Calculated properties

## CdCu2GeS3Se in Cm, no. 8
PET-OMat-S (machine-learned potential) results
remark: without LO-TO splitting
maximum zone-center phonon frequency (no LO-TO splitting): 340 cm⁻¹

## Co7Mn in P-6m2, no. 187
DFT-r2SCAN results
remark: doubtful; without LO-TO splitting
maximum zone-center phonon frequency (no LO-TO splitting): 302 cm⁻¹